First-principles data

PBE+U predicts that La8Ni2V2O17 (C2, no. 5) has an a-axis length of 11.31 angstrom, a unit-cell edge length b of 11.21 angstrom, a c of 6.873 angstrom and a conventional unit cell angle β of 113.7 degrees. GGA-PBEsol gives Ga5As4Sb (Cm, no. 8) an a-axis length of 13.53 angstrom, a unit-cell edge length b of 4.091 angstrom, a c of 9.997 angstrom, a density of 5.313 g/cm³, an average nearest-neighbor distance ⟨d_NN⟩ of 2.478 angstrom and a conventional unit cell angle β of 119.6 degrees. r²SCAN gives Sn2GeSi5 (Pm, no. 6) (+4.5% biaxial strain in the (100) plane) an a-axis length of 6.951 angstrom, a unit-cell edge length b of 4.245 angstrom, a c of 7.383 angstrom, a density of 3.671 g/cm³, an average nearest-neighbor distance ⟨d_NN⟩ of 2.471 angstrom and a minimum first-shell coordination distance d_min of Si of 2.390 angstrom. GGA-PBE predicts that MoNbCN (R3m) (at 12 GPa) has an a-axis length of 3.102 angstrom, a c of 15.07 angstrom, a density of 8.526 g/cm³, an average nearest-neighbor distance ⟨d_NN⟩ of 2.125 angstrom, a minimum first-shell coordination distance d_min of Nb of 2.168 angstrom and a maximum first-shell Nb–neighbour separation r_max of 2.191 angstrom.